Computed values

compound  space group  system  functional  remark  result
2H-AlN  -  Y_Al-H_i, charge 0, spin 1/2, about Cs symmetry, nucleus: N with 3 Al at 1.87 Å and 1 Y at 2.22 Å, 2.28 Å from the atom with the most spin  HSE06  this charge is never the stable one  ¹⁴N principal hyperfine coupling constant (smallest in magnitude) 3.28 MHz; intermediate-magnitude principal value of the ¹⁴N hyperfine tensor 3.28 MHz; principal ¹⁴N hyperfine coupling constant of largest magnitude 10.5 MHz; core contribution to A_iso(¹⁴N) -2.09 MHz
intermediate in the gas-phase formation of ReCl4I and AlClI2 from ReCl5 and AlI3 via ligand exchange  -  triplet, both the breaking and the forming bonds present  ωB97M-V//ωB97X-D3(BJ)  not checked against measurements; strong spin-orbit coupling is left out  H(298 K) − ΣH(free reactants, 298 K) -94.6 kJ/mol
4H-SiC  -  complex formed by phosphorus substituting for silicon and vanadium substituting for silicon, 4H polytype, charge 0, spin 1, on the quasi-cubic site of Si and the quasi-cubic site of Si, about C1 symmetry, nucleus: Si with 4 C at 1.84 to 1.90 Å, 3.09 Å from the atom with the most spin, mean of 2 alike  HSE06  -  net spin within the atom's Voronoi cell 0.008 electrons; atomic s spin population ρs (PAW sphere) 0.004 electrons; atomic p spin population ρp (PAW sphere) 0.004 electrons
amorphous phase of In-Ga-Zn-O with 2:1:1 cation stoichiometry  -  In atom (with a share of the trapped electrons; neighbours O at 2.19, 2.22, 2.23 and 2.27 Å; H at 2.06 Å; nearest metal In at 2.79 Å; 1.83 Å from the defect) at an O vacancy holding one H (charge -1; as H on metal; the missing O was bonded to 3 In and 1 Zn; nearest metals In at 1.8 Å, In at 2.1 Å, Zn at 2.2 Å, In at 2.3 Å and Ga at 3.2 Å)  r2SCAN  not checked against measurements; a learned potential made the glass; it may ionize in a larger cell; metals trap two of the electrons, and in HSE06 such forms are almost never as stable as charge +1; without the cell's charged background, about 0.2 eV higher per unit of positive charge; with the core hole its sign may differ  In 1s binding energy shift in the initial-state approximation, relative to the In mean in the pristine film -0.07 eV; initial-state indium 1s core-electron binding energy minus that of the same atom without the defect 0.56 eV
Mo substituting for Si at the coincidence interface of Si-terminated CoSi2(111) with Ru(0001)  -  one solute atom per 0.86 nm², matched at 7:13 surface cells, rotated by 5.2°, Ru strained by 2% and 2%  r2SCAN  this method missed its lab check; an idealized interface, with no sites tried inside the Ru; the conductor would break within itself first  Rice-Wang change in work of separation per solute atom, solute on the CoSi2 fracture surface (negative if embrittling) -0.34 eV; W_sep(segregated) − W_sep(clean) per unit area, solute on the CoSi2 fracture surface -0.06 J/m2
wurtzite GaN  P6_3mc, hexagonal  Ca_Ga-F_i, charge -1, spin 1/2, about C1 symmetry, nucleus: N with 4 Ga at 1.94 to 1.96 Å, 2.72 Å from the atom with the most spin  DD-PBE0 on HSE06 geometries  -  ¹⁴N isotropic hyperfine coupling constant 12.5 MHz; axial part b of the ¹⁴N hyperfine interaction (A∥ = a_iso + 2b) 5.46 MHz; net spin within the atom's Voronoi cell 0.101 electrons
acid hydrolysis of the Sn–O bond in the SnO2 cluster model SnF3-OSn(OH)3 by aqueous H3O⁺  -  extra explicit H2O: 3, etchant: 1 mol/L, reaction type: hydrolysis  LC-ωPBE-D3(BJ)/SMD//B3LYP-D4  this method missed its lab check; the metal has fewer neighbors than in many solids, so may react far more easily than its film; the metal may hold too few waters; ωB97M-V's barriers on metals are below measured ones; forms with a further bridge, which can be much lower, were left out  ΔG‡ at 25 °C (maximum rise in G from the reactants or any prior minimum) 65.5 kJ/mol; log10 of the reaction rate per bond in 1/s from the Eyring equation at 25 °C with 1 M etchant 1.3
amorphous In-Zn-O with In:Zn = 5:1  -  O atom (neighbours In at 2.10 Å (which has 5 O), In at 2.11 Å (5 O), In at 2.14 Å (5 O); 1.68 Å from the defect) at an O vacancy (charge +2; the missing O was bonded to 3 In and 1 Zn; nearest metals In at 2.2 Å, In at 2.3 Å, Zn at 2.7 Å, In at 2.7 Å and In at 3.4 Å), 1 eV smearing, energy calibration from the experimental ZnO peak position  r²SCAN with a full core hole  not checked against measurements; a learned potential made the glass  maximum cross-section σ_max of the 1st of 3 O K-edge absorption peaks 0.95 Mb; O K-edge XAS peak cross-section (peak 2 of 3) 0.77 Mb; O K-edge NEXAFS cross section at the 3rd of 3 maxima 0.41 Mb